DFT results

## NaLiMn₂Cl₆ [No. 146]
PBEsol results
remark: doubtful
hole eff. mass (directional harmonic avg.): 3.434 m_e

## Sn₃Si₃N₈ [No. 44]
r2SCAN results
hole eff. mass (directional harmonic avg.): 0.734 m_e
G_Hill: 118.7 GPa
VRH Young's modulus: 304.5 GPa
ν_VRH: 0.283
Vickers hardness H_V from an empirical formula: 17.92 GPa
polycrystalline longitudinal elastic wave velocity v_l: 7.999 km/s

## SrCaYAgSe₄ [No. 10]
PBEsol results
hole eff. mass (directional harmonic avg.): 0.500 m_e
G_Hill: 26.45 GPa
VRH Young's modulus: 68.83 GPa
highest Gamma-point phonon wavenumber of the calculated cell: 230.3 1/cm
E_mix (ref. Ca₂YAgSe₄ and Sr₂YAgSe₄, both P2/m): -7.743 meV/atom
ν_VRH: 0.301

## Mg₂Ge₃O₈ [No. 12]
MS2 results
remark: doubtful
hole eff. mass (directional harmonic avg.): 2.571 m_e